Simulation summary

Q: What does hybrid DFT (HSE06) give for the (Al_Si + F_C) complex in 4H-silicon carbide [P6_3mc] (4H polytype, charge +1, spin 1/2, on the hexagonal site of Si and the quasi-cubic site of C, about Cs symmetry, nucleus: Si with 3 C at 1.83 to 1.85 Å, with the most spin, mean of 2 alike) (remark: this charge is never the stable one; the isotropic part lacks core polarization)?
A: The ²⁹Si A-tensor principal component of least magnitude is -74.2 MHz, the ²⁹Si principal hyperfine coupling constant (intermediate in magnitude) is -75.4 MHz and the largest-magnitude principal component of A(²⁹Si) is -173 MHz.

Q: What does hybrid DFT (HSE06) give for the (S_Si + S_Si) complex in c-silicon (charge +1, spin 1/2, about D3d symmetry, nucleus: Si with 4 Si at 2.35 to 2.37 Å, 5.91 Å from the atom with the most spin, mean of 12 alike) (remark: probably depends on the cell's size; sensitive to the k-mesh; the isotropic part lacks core polarization)?
A: The ²⁹Si A-tensor principal component of least magnitude is -10.4 MHz, the ²⁹Si principal hyperfine coupling constant (intermediate in magnitude) is -10.6 MHz and the largest-magnitude principal component of A(²⁹Si) is -11.6 MHz.

Q: What does hybrid DFT (HSE06) give for vanadium on the Si site in β-silicon nitride [P6_3/m] (charge -1, spin 1, about Cs symmetry, nucleus: Si with 4 N at 1.68 to 1.74 Å, 3.07 Å from the atom with the most spin) (remark: the isotropic part lacks core polarization)?
A: The ²⁹Si A-tensor principal component of least magnitude is -6.55 MHz, the ²⁹Si principal hyperfine coupling constant (intermediate in magnitude) is -6.80 MHz and the largest-magnitude principal component of A(²⁹Si) is -9.02 MHz.

Q: What does hybrid DFT (HSE06) give for Zn_Si in zincblende SiGe (an ordered alloy, charge 0, spin 1, about C3v symmetry, nucleus: Si with 4 Ge at 2.40 to 2.41 Å, 2.4 Å from the atom with the most spin, mean of 6 alike) (remark: probably depends on the cell's size; the isotropic part lacks core polarization)?
A: The ²⁹Si A-tensor principal component of least magnitude is 1.17 MHz, the ²⁹Si principal hyperfine coupling constant (intermediate in magnitude) is 1.88 MHz and the largest-magnitude principal component of A(²⁹Si) is -4.98 MHz.